Computed values

amorphous phase of In-Ga-Zn-O with 1:4:1 cation stoichiometry, Ga atom (bonded to 4 O; 2.98 Å from the defect) at interstitial H (charge -1; as H on metal; nearest metals In at 1.9 Å, In at 2.1 Å, Ga at 2.8 Å, In at 3.0 Å and Ga at 3.0 Å) / HSE06 on r2SCAN geometries (remark: such values missed their lab check; a learned potential made the glass; usually not the lowest form at this charge) / quadrupole interaction constant C_Q of the ⁷¹Ga nucleus: 14.6 MHz
cyclo[C(CHCH)CHCHCHCH]* → CHCHCHCHCCHCH* on Rh(100) / rev-vdW-DF2 (remark: not checked against measurements) / ΔE of reaction with adsorbates at infinite separation: 0.38 eV
reaction between H2O2 and Si(OH)3(Si(GeH3)2(SiH3)) forming H2O and Si(OH)3(OSi(GeH3)2(SiH3)) in aqueous solution, 1 molar in pure water, molecules treated as undissociated, explicit solvent omitted / DLPNO-CCSD(T)/CBS//B3LYP-D4 plus ωB97M-V/SMD solvation (remark: checked against only a few measurements) / reaction free energy at 25 °C: -522.4 kJ mol⁻¹
HfZrO4 (HZO) (space group Pc, no. 7), complex formed by C at the O position and F at the O position, polar orthorhombic phase, Hf and Zr in alternate (001) planes, charge -2, spin 1/2, on the O site with 1 Hf and 2 Zr at a mean 2.11 Å and the O site with 2 Hf and 2 Zr at a mean 2.19 Å, about C1 symmetry, nucleus: O with 2 Zr at 2.01 to 2.20 Å and 1 Hf at 2.08 Å, 2.2 Å from the atom with the most spin / HSE06 / ¹⁷O A-tensor eigenvalue of smallest magnitude: -1.58 MHz / intermediate-magnitude principal value of the ¹⁷O hyperfine tensor: -1.99 MHz / ¹⁷O A-tensor eigenvalue of largest magnitude: -13.6 MHz / core-polarisation term of the isotropic ¹⁷O HFCC: 2.31 MHz
solid Ba(C17H29)2(thf) (C17H29 has SMILES CC(C)(C)c1cc(C(C)(C)C)[c-](C(C)(C)C)c1), 4 formula units per primitive cell of the P21/c molecular crystal / rev-vdW-DF2 / density: 1.225 g/cc / unit cell dimension along the unique axis: 23.223 angstrom
bixbyite scandium oxide, complex formed by F at the O position and F at the O position, ground-state structure at each charge state q / r²SCAN (remark: one charge would lose its carrier to a band; not checked against measurements) / charge-state transition level (0/1-) referenced to the VBM: 4.49 eV / d(ET − EV)/dp, 0/-1 level: 15 meV/GPa / ∂(E_CBM − ε(0/-1))/∂P: -6 meV/GPa
boron-doped Si3Ge (P-4m2) containing 1.9×10²⁰ cm⁻³ of substitutional B_Si (0.521% of that sublattice), ordered-alloy host, neutral dopant superlattice, 4 Si nearest neighbors, lattice fixed at the undoped r2SCAN value, -42m site, without SOC / r²SCAN (remark: not checked against measurements; another form is close in energy, and other methods may prefer it) / relative band velocity at EF (doped/undoped, with the dopant-array band-folding correction): 1 / retained spectral weight (unfolded band, Fermi surface): 96 % / B band character at EF: 0.8 % / projected weight of the undoped band on the atom to be replaced, at the Fermi surface: 0.3 %
CH3O adsorbed on Mo(110) precovered with 1.1 PhMe per nm², 1.75 nm² surface supercell / r2SCAN+rVV10//rev-vdW-DF2 (remark: the same calculation in rev-vdW-DF2 missed its lab check on clean surfaces; the clean surface's cell may differ in width) / E_ads − E_ads(clean surface), positive if weaker: 0.07 eV